Calculated properties

We ran SOGGA on a Ni<sub>Pd</sub><sup>×</sup> center (next to 4 Co, 5 Ni and 3 Pd) in Co<sub>2</sub>Pd<sub>3</sub>Ni<sub>3</sub> [Cm] (24-atom cell, chemical potentials of the pure elements) (remark: doubtful: it includes the strain energy of another functional's geometry) and found that its formation energy E<sub>f</sub> is 0.19 eV. We ran DFT-PBEsol on Sc<sub>2</sub>NbB<sub>6</sub> [P6/mmm] and found that its bulk modulus is 237 GPa. When the (100) facet of FeCo<sub>4</sub>Ni<sub>8</sub> [C2/m] (11.7 Å slab) is calculated with AM05, the magnetic moment is 1.15 μB per atom. When a Ba<sub>Rb</sub> center (4-fold site) in Rb<sub>2</sub>PdO<sub>2</sub> [Cmc2<sub>1</sub>] (1 of 12 replaced) is calculated with DFT (LDA), the net magnetic moment of the simulation cell (spin only) is 0.999 μ_B and the maximum site-projected spin moment is 0.259 μ_B.